DFT results

Ta₃CN₂ (Amm2) (uniaxially strained by +2.25% along [010]) was studied in rev-vdW-DF2, where its density of states within about 0.4 eV of the Fermi energy equals 0.233 states/eV per atom.

Ni2Bi2S3Se3 (R3) was studied in rev-vdW-DF2, where its density of states within about 0.2 eV of the Fermi energy equals 0.650 states/eV per atom.

Within DFT-PBEsol, Zn₄S₂SeTe (P1) (P1 configuration, 54% heteroatomic pairs) (remark: doubtful: it includes the strain energy of another functional's geometry) is found to have an E − E(Cm ordering) of 0.417 meV per atom.

Within DFT-PBE, Hg₂ZnSTe₂ (P3m1) is found to have a volume per atom of 31.1 Å3/atom.

BaSr₂Sn₃O₉ (P4/mmm) (biaxial ε∥ = +3%, (001) plane) was studied in DFT-PBEsol, where its volume per atom equals 14.2 Å3/atom.

Al₂ScInN₄ (P2/m) (ε = +2.4% along [001], all other strain components zero) was studied in SCAN, where its strain energy equals 8.197 meV per atom and its uniaxial stress (tension positive) equals 11.28 GPa.

Within PET-OMAD-S (machine-learned potential), W₃GeSi₅ (Cm) is found to have a frequency of the lowest Γ-point optical mode (negative values denote imaginary frequencies) of 152.9 cm⁻¹.

Within PET-OMat-S (machine-learned potential), hcp Co (P63/mmc) (-1.6% biaxial strain in the (0001) plane) is found to have a strain energy of 6.079 meV per atom and a ⟨σ∥⟩ (tension positive) of -5.205 GPa.